HSE06 hybrid DFT run on monoclinic HfO2 (space group P2_1/c, #14), Cu at an interstitial site next to a Sc dopant on a Hf site, charge -1, spin 1/2, about C1 symmetry, nucleus: O with 4 Hf at 2.12 to 2.30 Å, 2.9 Å from the atom with the most spin (remark: this charge is never the stable one) finished: a_iso(¹⁷O) = -14.9 MHz, electron–nuclear dipolar coupling constant T for ¹⁷O (A∥ = A_iso + 2T) = -7.50 MHz, ¹⁷O NQCC = -0.45 MHz, EFG asymmetry parameter η = 0.50, integrated spin magnetization in the atom's Voronoi volume = 0.068 electrons, N_s↑ − N_s↓ in the atom's PAW sphere = 0.002 electrons
PBEsol on HSE06 geometries run on beta-Ga2O3 (space group C2/m), N on O's site next to interstitial Ga, charge +1, spin 1/2, on the O site with 3 Ga at a mean 1.87 Å, about Cs symmetry, nucleus: O with 4 Ga at 1.95 to 2.06 Å, 1.95 Å from the atom with the most spin, mean of 2 alike (remark: this charge is never the stable one) finished: a_iso(¹⁷O) = -70.6 MHz, electron–nuclear dipolar coupling constant T for ¹⁷O (A∥ = A_iso + 2T) = -8.89 MHz, ¹⁷O NQCC = -0.93 MHz, integrated spin magnetization in the atom's Voronoi volume = 0.064 electrons